crystal; case; theory; remark; length of the shortest silicon–oxygen bond [angstrom]; longest Si–O bond length [angstrom]; d(Si–C_ads) [angstrom]
SiO2 (amorphous, dried, strained and exposed Si, free OH: 1.4/nm²); "surface Si atom (bonded to 4 O, and to C of the adsorbate; 1.5 Å below the adsorbate-free surface's top heavy atom) beside intact adsorbed 1,3-dimethylimidazol-2-ylidene, surface coverage 0.69 nm⁻²"; r2SCAN+rVV10; "one small patch, and a learned potential made the glass; the surface is metastable, as it has a lower form"; 1.71; 1.77; 1.91